According to PBEsol, the (100) surface of Ag₂Cu₃Ni (C2/m) (thickness t = 11.9 Å) has a N(E) within ~0.2 eV of E_F of 0.524 states/eV per atom.
According to PBEsol, Fe substituting for Ga in GaAs (P3m1) (1 in 18) (remark: doubtful: the moment doesn't fit the electron count, so bands are partly filled on this k-mesh) has a net spin magnetization integrated over the cell of 3.859 μB and a maximum site-projected spin moment of 2.873 μB.